Simulation summary

* low-density amorphous structure of InGaZnO4 at 5.53 grams per cubic centimetre, O atom (bonded to 1 Ga and 3 Zn; 2.89 Å from the defect) at an O vacancy holding two H (charge +2; as one H on metal and a hydroxyl; the missing O was bonded to 1 Ga and 2 Zn; nearest metals Ga at 2.1 Å, Zn at 2.2 Å, Zn at 2.5 Å, Zn at 3.3 Å and Ga at 3.9 Å): LAK on r2SCAN geometries (remark: such values missed their lab check; a learned potential made the glass) quadrupole coupling C_Q of ¹⁷O -1.20 MHz